Calculated properties

## zinc-blende SZn, substitutional Ti impurity at the Zn site, 1-in-16 replacement
vdW-DF2 results
net spin magnetic moment per cell: 1.927 μ_B
largest local spin magnetic moment μ_spin: 1.421 μ_B

## HInKSb [R3m, rhombohedral], neutral Sb-site vacancy, supercell of 52 atoms
GAM results
remark: doubtful
net spin magnetic moment per cell: 0.496 μ_B
largest local spin magnetic moment μ_spin: 0.042 μ_B